Computed values

Compound & Symmetry & Method & Result \\
\hline
calcium silver germanide CaAg$_2$Ge & Cm, monoclinic & HSE06 & theoretical bandgap energy 0.00 eV \\
sodium magnesium iridium oxide NaMgIrO$_4$ & Imma, orthorhombic & HSE06 & largest sphere-integrated Ir moment magnitude 0.88 μ_B; largest sphere-integrated O moment magnitude 0.26 μ_B \\